Simulation summary

- Ba$_{4}$TiNbSn$_{2}$O$_{12}$ (No. 139): RPBE (remark: doubtful: it includes the strain energy of another functional's geometry) E$_{form}$ -2.43 eV atom⁻¹